First-principles data

| compound | space group | system | functional | remark | result |
|---|---|---|---|---|---|
| zircon-type BNbO4 | - | neutral boron vacancy, 36-atom supercell, elemental reference states | DFT-PBE | doubtful: it includes the strain energy of another functional's geometry | defect formation energy 10.70 eV |
| Ca3NAs | No. 62 | - | DFT-PBE | - | energy of formation -1.09 eV per atom |